First-principles data

Within ωB97M-V//ωB97X-D3(BJ), the product complex of the gas-phase reaction Ru(EtCp)2 + SiH(NH2)3 → RuH(EtCp) + Si(NH2)3(cyclo[C(CH2CH3)CHCHCHCH]) (singlet; second reactant: a molecular model of a hydride on nitride; surface modeled: silicon nitride) (remark: not checked against measurements) is found to have a ΔH(298 K) relative to separated reactants of 94.0 kJ/mol. the reactant complex of the gas-phase reaction Al(CH3CH(CH3)O)(CH3)2 + Si(OH)(OSiH3)3 → Al(CH3)2(OH) + Si(OSiH3)3(OCH(CH3)2) (singlet; second reactant: a molecular model of a lone silanol; surface modeled: silica) was studied in ωB97M-V//ωB97X-D3(BJ) (remark: not checked against measurements), where its ΔH(298 K) relative to separated reactants equals -99.1 kJ/mol. an intermediate of the gas-phase ligand exchange MoO2F2 + Al(CH3)2Cl → MoO2ClF + Al(CH3)2F (singlet, with both the old and the new bonds) was studied in r2SCAN-D4//ωB97X-D3(BJ) (remark: not checked against measurements), where its ΔH(298 K) relative to separated reactants equals -98.5 kJ/mol. Within r2SCAN-D4//ωB97X-D3(BJ), the product complex of the gas-phase abstraction TaH3Cp2 + OH → TaH2Cp2 + H2O (spin doublet) (remark: not checked against measurements; strong spin-orbit coupling is left out) is found to have a ΔH(298 K) relative to separated reactants of -242.9 kJ/mol.